{"compound": "Ca₂V₃O₈", "space_group": "C2/m", "method": "r2SCAN+U and HSE06", "static ε_r": 20.7}
{"compound": "Y₄Al₄O₁₁", "space_group": "P1", "method": "r2SCAN", "static ε_r": 18.8}
{"compound": "TaON", "space_group": "C2/m", "method": "r2SCAN", "static ε_r": 34.6}
{"compound": "BaCoP₂O₇", "space_group": "P-1", "method": "r2SCAN+U and HSE06", "static ε_r": 8.4}